DFT results

formula; symmetry; case; method; result
intermetallic Ni3In2; P-3m1; on the lattice of Ag3In2; GGA-PBEsol; "average distance from each atom to its closest neighbor 2.611 Å; average distance from the Ni site to the atoms in its nearest-neighbour shell 2.858 Å"
hexagonal Sb2Te; -; +4.5% shear strain between [11-20] and [1-100]; r2SCAN+D3(BJ); "average distance from each atom to its closest neighbor 2.957 Å; minimum first-shell coordination distance d_min of Te 2.976 Å; d_max from Te to its first coordination shell 3.180 Å"
C6H11AuCl2S3; P212121; +2% uniaxial strain along [001], other dimensions held; HSE06+D3; "average distance from each atom to its closest neighbor 1.336 Å; minimum first-shell coordination distance d_min of H 1.089 Å; d_max from H to its first coordination shell 1.095 Å"
Ca8Te3SeF8; C2/m; on the lattice of Ca8Te3SeH8; r²SCAN; "average distance from each atom to its closest neighbor 2.502 Å; average F-site bond length (4 nearest neighbors) 2.324 Å"
2H-WS2; -; +3.6% shear strain between [11-20] and [1-100]; HSE06+D3; "average distance from each atom to its closest neighbor 2.377 Å; minimum first-shell coordination distance d_min of W 2.377 Å; d_max from W to its first coordination shell 2.406 Å"
intermetallic LaPd; Pnma; on the lattice of PuPd; GGA-PBEsol; "average distance from each atom to its closest neighbor 2.863 Å; average La-site bond length (7 nearest neighbors) 2.966 Å"
Ba5As2OTe; P4/mmm; on the lattice of Ba5Sb2OTe; HSE06; "average distance from each atom to its closest neighbor 3.112 Å; average As-site bond length (9 nearest neighbors) 3.679 Å"
intermetallic Nb3Ni2; P63/mmc; +1.12% shear strain between [11-20] and [0001]; r²SCAN; "average distance from each atom to its closest neighbor 2.480 Å; minimum first-shell coordination distance d_min of Ni 2.456 Å; d_max from Ni to its first coordination shell 2.528 Å"